Simulation summary

According to r2SCAN+rVV10, C17H17ClN2O3 in P-1, no. 2 has a number of 2p electrons per nitrogen atom in filled states of 3.8, a N 2p-band center vs. VBM (occupied states) of -4.77 eV, a number of 3p electrons per chlorine atom in filled states of 5.1 and a Cl 3p-band center vs. VBM (occupied states) of -3.05 eV. According to r2SCAN+U, VTa3Sr4O12 in Im-3m, no. 229 has a magnetic polarization J of 0.090 T and a spin polarization at E_F of -100 %.